LC-ωPBE run on Sr4Zr4O11 [P1, no. 1], neutral Zr monovacancy (site 3 of 4), cell size N_atoms = 38 finished: theoretical widest gap near the Fermi level = 10.58 eV, theoretical gap between filled and empty levels = 10.58 eV
PBEsol run on C54 titanium disilicide (110) [Fddd, no. 70], 8.2 Å thin film finished: work function = 4.1 eV; vs experiment: TiSi2 (Fddd): work function = 3.95 eV
optB88-vdW run on Pt4SeS5Te2 [P1] finished: density of states within about 0.4 eV of the Fermi level = 0.236 states/eV per atom
PET-MAD-S 1.6 (machine-learned potential) run on RbScF2Cl2 [P4/mmm, no. 123] finished: elastic constant C44 = 13.74 GPa, Poisson's ratio (Hill average) = 0.277, longitudinal speed of sound in a polycrystal = 5.135 km/s, transverse speed of sound in a polycrystal = 2.852 km/s, elastic Debye temperature = 331.4 K
r2SCAN run on Al3PO7 [R3m, no. 160], neutral H interstitial, cell size N_atoms = 33 finished: largest shift of a host atom = 0.192 Å
HSE06 run on BaSr3Ca4Bi4S2 [Amm2, no. 38] finished: density = 4.997 g/cm³, mean distance to the nearest neighbour = 2.982 Å, lattice constant a = 7.420 Å, lattice constant b = 7.421 Å, lattice constant c = 17.63 Å, mean distance from Sr to its nearest neighbour = 3.023 Å
HSE06 run on CaSeO4 (calcium selenate) [Cmce, no. 64], S dopant on an O site (site 1 of 3), substitution level 1/16 finished: theoretical widest gap near the Fermi level = 4.415 eV, theoretical gap between filled and empty levels = 4.415 eV
PBEsol run on MoSTe, Sb dopant on a Mo site (8-fold site) in a sheet, substitution level 1/12 finished: ionization energy = 5.1 eV